| Compound | Case | Theory | Shortest adsorbate–surface C–Zr distance [Å] | Shortest adsorbate–surface Zn–O distance [Å] | Largest change in Zn–C bond distance upon adsorption [Å] |
|---|---|---|---|---|---|
| ZnEt2 adsorbed on fluorinated monoclinic ZrO2(001), with 7.5 bridging F per nm² | associative (non-dissociative) adsorption at 0.93 nm⁻² | r2SCAN+rVV10 | 2.72 | 2.08 | 0.084 |